Calculated properties

Crystal & System & Functional & Remark & Result \\
\hline
bare Cu$_2$O(111) surface & surface Cu atom (bonded to O, and to O of the adsorbate; 0.6 Å below the adsorbate-free surface's top heavy atom) beside intact adsorbed acetic acid, coverage 0.81 per nm² & PBEsol ΔSCF on r²SCAN+rVV10 geometries & its lab check passed, but had no case like this; another termination may be more stable; the surface is metastable, as it has a lower form; includes a rearrangement of the slab; less sure for a transition metal in a compound & Cu 2p3/2 relative binding energy (substrate line set to zero) 0.28 eV \\
W(110) (clean surface) & Cu atom (in C5H7CuO2; bonded to 2 O, and to 2 W of the surface) of the adsorbed product of the step Cu(acac)2 → Cu(acac)* + acac*, coverage 0.88 per nm² & PBEsol ΔSCF on r²SCAN+rVV10 geometries & not checked against measurements; the product may have lower forms; less sure for a transition metal in a compound & core-level Cu 2p3/2 binding-energy shift (relative to Cu bonded to 2 O and 2 C in gaseous Cu(hfac)(vtms), after adding the adsorbate-free surface's work function) -2.27 eV \\
α-cristobalite SiO$_2$(101) surface with 4.9 single silanol groups per nm² & Cu atom (in CuH3N2; bonded to N, and to O of the surface) of the adsorbed product of the step O-Cu(hfac)* + N2H4 → O-Cu(NHNH2)* + Hhfac (earlier: Cu(hfac)2 binds at O-H and loses hfac as Hhfac), coverage 0.61 per nm² & HSE06 ΔSCF on r²SCAN+rVV10 geometries & not checked against measurements; the product may have lower forms; less sure for a transition metal in a compound & core-level Cu 2p3/2 binding-energy shift (relative to Cu bonded to 2 O and 2 C in gaseous Cu(hfac)(vtms)) -0.45 eV \\